Simulation summary

Q: What does r2SCAN meta-GGA give for a V_O-V_O pair in corundum (Al2O3) (charge-state-specific ground-state geometry) (remark: not checked against measurements)?
A: The V_rel (q = 0) is -2.0 Å³, the slope of the defect formation energy versus biaxial strain in the (001) plane (tensile positive) for charge state 0 is 66 meV/%, the lowest slope of formation energy vs. tensile strain among defect orientations, uniaxial stress along [100], charge 0 is 0 meV/% and the maximum ∂E_form/∂ε over orientations, uniaxial tension along [100] with lateral relaxation, charge state 0 is 42 meV/%.

Q: What does LAK on r²SCAN geometries give for an O atom (neighbours Ga at 1.83 Å (which has 4 O), Ga at 1.87 Å (4 O), Ga at 2.02 Å (6 O); 2.6 Å from the defect) at interstitial H (charge 0; as unbonded H; nearest metals Ga at 2.6 Å, Ga at 2.9 Å, Ga at 2.9 Å, Ga at 2.9 Å and Ga at 3.0 Å) in a-Ga2O3 (remark: a learned potential made the glass; the structure isn't a minimum in HSE06; this form is never the stable one in HSE06)?
A: The A_iso(¹⁷O) is -14.9 MHz, the smallest-magnitude principal component of the oxygen-17 hyperfine interaction is -7.8 MHz, the ¹⁷O HFC tensor principal value of intermediate magnitude is -8.0 MHz and the oxygen-17 principal hyperfine parameter A of largest magnitude is -29.1 MHz.

Task: estimate the HSE06-D3(BJ)//r²SCAN+rVV10 result for the reaction H* + H* → H2(g) (recombinative desorption) at the two atoms of one dimer (Ge-H and Ge-H) on H-covered Si(001)-2×1, with its top three layers of Ge (lateral cell area of 2.36 nm²) (remark: not checked against measurements; other bonds change too; the surface rearranged as it relaxed).
Answer: reaction energy ΔEr to the isolated products 1.41 eV, reaction energy to the adsorbed products, before desorption 1.31 eV and energy of desorption of the gaseous product 0.10 eV

Q: What does r2SCAN meta-GGA give for missing O atom near the interface of amorphous Al2O3 with amorphous In3GaZn2O8 (3.9 Å deep in a-In3GaZn2O8 from interface 1, bonded to 1 Ga, 2 In and 1 Zn, for EF at the valence band edge of a-In3GaZn2O8 and O2 molecules as the reservoir) (remark: one site in one model; a charge may be bound only by the small cell; not checked against measurements)?
A: The E_form(q = +1) is 2.00 eV.

Task: estimate the rev-vdW-DF2//r²SCAN+rVV10 result for the reaction OH(surface) + 1/2 Cl2(g) → Cl(surface) + 1/2 O2(g) + 1/2 H2(g) on (0001) face of α-quartz SiO2 with 9.7 geminal silanols per nm², after 6.3 OH per nm² were substituted by Cl (A = 1.44 nm² per surface cell) (remark: not checked against measurements).
Answer: mean ΔE_rxn from zero up to this coverage 2.02 eV

Task: estimate the rev-vdW-DF2//r²SCAN+rVV10 result for the removal of one surface atom as H2O(g) on hydroxylated bixbyite In2O3(111) (3.4 bridging OH/nm²) after adsorption of 2.3 HCl/nm² (A = 1.78 nm² per surface cell) (remark: not checked against measurements; a rebuilt layer, which a real surface needn't reach; an upper bound).
Answer: energy of removal at the most favourable site found, using surface ligands where any are needed 0.83 eV

Task: estimate the PBE0-D3(BJ) result for gaseous ZnH(OH).
Answer: distance from the central Zn to the ligand H atom 1.496 Å, distance from the central Zn to the ligand O atom 1.765 Å, intrinsic atomic orbital (IAO) charge of the central Zn atom 1.20 e and Bader charge of the central Zn atom 0.94 e

Q: What does r2SCAN meta-GGA give for an O atom (of a hydroxyl; neighbours Zn at 1.98 Å (which has 4 O), In at 2.20 Å (6 O), In at 2.46 Å (6 O); H at 0.980 Å; 0.98 Å from the defect) at interstitial H (charge +1; as a hydroxyl; nearest metals Zn at 2.4 Å, In at 2.7 Å, In at 2.9 Å, Zn at 2.9 Å and In at 2.9 Å) in a-InGaZnO4 (remark: such values missed their lab check; a learned potential made the glass; includes a lasting rearrangement of the glass)?
A: The ¹⁷O quadrupole coupling C_Q (eQV_zz/h) is -5.97 MHz and the electric-field-gradient (EFG) asymmetry η is 0.27.

Task: estimate the rev-vdW-DF2//r²SCAN+rVV10 result for the reaction Cu* + 2 HCl(g) + NH3(g) → CuCl2(NH3)(g) + H2(g) at the added Cu atom (originally bonded to 3 Cu) on Cu(111) carrying one adatom (A = 1.37 nm² per surface cell) (remark: not checked against measurements).
Answer: energy of the overall reaction per atom removed -0.53 eV

Q: What does r2SCAN meta-GGA give for interstitial N2 in an amorphous In–Ga–Zn oxide with atomic ratio In:Ga:Zn = 4:2:3 (void-adjacent site where it sits as molecular N2 in charge state 0, one N bonded to In at 2.48 Å and the other to no metal, EF at the CBM, relative to N2 gas) (remark: a learned potential made the glass; not checked against measurements; without dispersion; one site in one model)?
A: The E_form, charge state 0 is 0.92 eV.

Q: What does r²SCAN ΔSCF on r²SCAN+rVV10 geometries give for an In atom (bonded to 3 C, and to O of the surface) of intact adsorbed InMe3 on MgO(100) (clean surface) (coverage = 0.71/nm2) (remark: its lab check passed, but had no case like this; its calibration, in a metal, may not carry over)?
A: The In 3d5/2 XPS binding energy referred to the vacuum level of the surface before adsorption and calibrated to a single measured peak is 448.48 eV.

Task: estimate the DFT (PBEsol) result for the (6 5 -1) surface plane of cubic Mo (space group Im-3m) (stepped surface with (110) terraces, unreconstructed) (remark: not checked against measurements).
Answer: work function Φ 4.50 eV

Q: What does DFT (PBEsol) give for vacancy-compensated Lu-doped Pca2₁ Hf0.5Zr0.5O2, Lu on 6.25% of cation sites and vacancies on 1.56% of O sites (no applied stress, one quasirandom Hf15Zr15Lu2O63 supercell, lowest-energy route found for polarity inversion of 32 f.u., path unconstrained) (remark: not checked against measurements)?
A: The polarization switching barrier is 39.3 meV per formula unit.

Task: estimate the rev-vdW-DF2 result for the reaction MoO2Br2* + SiH3* → MoO2Br* + SiH3Br* on Si-terminated hexagonal MoSi2(10-11) (remark: this method missed its lab check).
Answer: transition-state energy relative to the separately adsorbed reactants 1.47 eV

Task: estimate the detailed balance with unit sticking on rev-vdW-DF2 result for HN(CH3)2(ads) on Si-terminated WSi2(112), tetragonal phase (remark: this method missed its lab check on binding energies).
Answer: log₁₀ of the desorption rate coefficient in s⁻¹ at 200 °C 2.7, log₁₀ of the desorption rate coefficient in s⁻¹ at 300 °C 5.1 and log₁₀ of the desorption rate coefficient in s⁻¹ at 400 °C 6.8

Task: estimate the ωB97M-V/SMD//B3LYP-D4 result for the first intermediate in the aqueous cleavage of the Sn-O bond of Sn(CH3)(OH)2-OSn(OH)2CH3 (a cluster model of a tin-oxo resist) by HO2⁻ (keeping its O-O bond) (3 further explicit waters, etchant at 1 mol/L, a path on which the metal first binds the new group; at this point: with the bond whole and a new group other than water on the metal).
Answer: Wiberg index of the scissile Sn–O bond to the leaving group 0.66, IAO atomic charge at the Sn centre 1.83 e and IAO-derived partial atomic charge on the O being displaced -1.01 e

Q: What does HSE06 hybrid DFT give for hydrogen interstitial defect in amorphous In-Ga-Zn oxide of metal composition In:Ga:Zn = 3:1:1 (N = 168 atoms, sample 5, EF − E_CBM = 0, with respect to ½H2) (remark: a learned potential made the glass; not checked against measurements)?
A: The site-minimum formation energy, charge +1 is -1.19 eV and the ΔEf(q = -1) at the lowest-energy site, with q = -1 limited to the hydride is 0.81 eV.

Task: estimate the LC-ωPBE-D3(BJ)/SMD//B3LYP-D4 result for Si–Si bond scission in SiH(GeH3)(SiH3)-SiH3 (SiGe cluster model) by aqueous F⁻ (plus 3 explicit H2O, etchant conc. 1 M, proceeding associatively) (remark: this method missed its lab check; the change with temperature is unreliable).
Answer: base-10 logarithm of the per-bond Eyring rate in s⁻¹ at 80 °C and an etchant concentration of 1 mol L⁻¹ -8.2

Task: estimate the r2SCAN meta-GGA result for a Ga atom (bonded to 4 O at 1.87 to 1.92 Å) in amorphous In-Ga-Zn-O (In:Ga:Zn = 1:2:1) (pristine, quenched model 4) (remark: such values missed their lab check; a learned potential made the glass).
Answer: ⁷¹Ga quadrupole coupling C_Q (eQV_zz/h) -11.9 MHz and electric-field-gradient (EFG) asymmetry η 0.63

Task: estimate the rev-vdW-DF2 result for Si-terminated PtSi(011) with an adsorbed C atom (axes b < a < c) (remark: this method missed its lab check).
Answer: formation energy referenced to gas-phase CH4 and H2 3.39 eV

Q: What does ωB97M-V/SMD//B3LYP-D4 give for aq. HO2⁻ oxidation of GeH(SiH3)(OH)-SiH3 (Ge-Si bond, cluster model for SiGe) (extra explicit H2O: 3, etchant: 1 mol/L, reaction type: multistep oxidation) (remark: this method missed its lab check; the vibrations don't confirm a saddle)?
A: The TS1 electronic energy relative to the free reactants (Si-O bond forms) is -35.4 kJ mol⁻¹.

Task: estimate the HSE06 on r²SCAN geometries result for shear displacement of 1/3[1-100] across the (0001) slip plane in hexagonal ZnS (space group P6_3mc) (glide-set plane) (remark: not checked against measurements).
Answer: γ_usf with in-plane atomic positions held fixed and relaxation along the plane normal 772 mJ/m² and γ-surface energy at the full slip vector, atoms relaxed only perpendicular to the slip plane -6.7 mJ/m²

Task: estimate the scalar-relativistic r²SCAN result for the isolated neutral K–Ca diatomic system (unrestricted formalism, lowest electronic state obtained).
Answer: difference between the numbers of majority- and minority-spin electrons at 2 Å 1, difference between the numbers of majority- and minority-spin electrons at 2.2 Å 1, difference between the numbers of majority- and minority-spin electrons at 2.4 Å 1, difference between the numbers of majority- and minority-spin electrons at 2.6 Å 1, difference between the numbers of majority- and minority-spin electrons at 2.8 Å 1 and difference between the numbers of majority- and minority-spin electrons at 3 Å 1

Task: estimate the r2SCAN meta-GGA result for a Pd_Si-H_i pair in diamond cubic Si (total magnetization (μB): 0 for q = +1, 1 for q = 0) (remark: such values missed their lab check).
Answer: Franck–Condon shift dFC in charge state +1, from the geometry of charge state 0 0.11 eV, S (q = +1, from the q = 0 geometry) 6.3, effective phonon energy ħΩ in charge state +1, along the +1/0 configuration coordinate 18 meV, Franck–Condon shift dFC in charge state 0, from the geometry of charge state +1 0.09 eV, S (q = 0, from the q = +1 geometry) 6.0 and effective phonon energy ħΩ in charge state 0, along the +1/0 configuration coordinate 15 meV

Task: estimate the r²SCAN + Boltzmann transport with a constant mean free path result for tetragonal Ni4Nb5P4 (space group I4/m) (at the r2SCAN equilibrium geometry) (remark: not checked against measurements).
Answer: relative resistivity change in a transverse magnetic field (orbital effect, averaged over three axes, B times mean free path of 100 T nm) 2.6 %, relative resistivity change in a transverse magnetic field (orbital effect, averaged over three axes, B times mean free path of 1000 T nm) 64 %, ordinary (orbital) longitudinal magnetoresistance averaged over three axes at a field–mean-free-path product of 100 T nm 1.3 % and ordinary (orbital) longitudinal magnetoresistance averaged over three axes at a field–mean-free-path product of 1000 T nm 24 %

Task: estimate the DFT (PBEsol) result for interstitial F at the coincidence interface of Al-terminated θ-CuAl2(001) with TiN(001) (0.72 nm² of interface per solute atom, surface cell ratio 1:4, relative rotation 0°, residual TiN strain 0.3% / 0.3%) (remark: not checked against measurements; an idealized interface, with no sites tried inside the TiN).
Answer: ΔE_seg for the preferred segregation site, vs an interstitial site in bulk CuAl2 (<0 = bound) -0.82 eV

Q: What does PBEsol on rescaled r²SCAN geometries give for a free-standing 0.83 nm diameter [100] nanowire of Rh (space group Fm-3m) (15 atoms per repeat) (remark: not checked against measurements)?
A: The excess energy with respect to bulk at 0 K is 1.312 eV atom⁻¹ and the energy relative to bulk, normalised to the nominal surface area (T = 0 K) is 3.21 J m⁻².

Q: What does ωB97M-V/SMD//B3LYP-D4 with no outer waters give for [SbCl3(H2O)] dissolved in water (seesaw, S = 0)?
A: The partial charge on Sb from IAO population analysis is 1.30 e, the mean IAO ligand charge ⟨q(Cl)⟩ is -0.47 e, the net IAO charge on the coordinated water molecule is 0.10 e and the IAO charge on the most positive H is 0.428 e.

Q: What does ωB97M-V//ωB97X-D3(BJ) give for the gas-phase dissociation Ir(C5Me5)(C2H4)2 → Ir(C5Me5)(C2H4) + C2H4 (remark: not checked against measurements)?
A: The dissociation energy at 0 K is 2.08 eV.

Q: What does scalar-relativistic LDA give for the isolated neutral Tc–Lu diatomic system (head-on impact, CM-frame energies, lowest electronic state obtained) (remark: not checked against measurements)?
A: The closest-approach distance at 1 eV is 1.677 Å, the closest-approach distance at 3 eV is 1.623 Å, the closest-approach distance at 10 eV is 1.507 Å, the closest-approach distance at 30 eV is 1.348 Å, the closest-approach distance at 100 eV is 1.131 Å and the closest-approach distance at 300 eV is 0.923 Å.

Task: estimate the PBE0-D3(BJ) result for the gas-phase reaction In(iPr)3 → In(iPr)2 + iPr.
Answer: In-L bond length in the reactant (L = leaving ligand, bound through C) 2.198 Å, total WMBO to the leaving ligand 0.80, relaxed force constant of the dissociating bond 163 N/m, total Bader charge of the departing ligand in the reactant complex -0.39 e and electronic dissociation energy to frozen fragments 253 kJ mol⁻¹

Q: What does HSE06 on r²SCAN geometries give for the F-43m phase of GaAs with Zn-for-Ga substitution at 6.25% of the Ga positions (doping level 1.4×10²¹ cm⁻³) (periodically repeated neutral dopants, lattice constants fixed at the undoped r2SCAN values, no SOC) (remark: not checked against measurements)?
A: The Fermi level position below the valence band maximum is 0.339 eV and the depth of the Fermi level below the CBM is 1.620 eV.